Calculated properties

compound  space group  theory  energy of mixing from MgO and CdO in the Fm-3m structure [meV/atom]
ordered Mg0.5Cd0.5O  P4/mmm, #123  PET-OMat-S (machine-learned potential)  141.1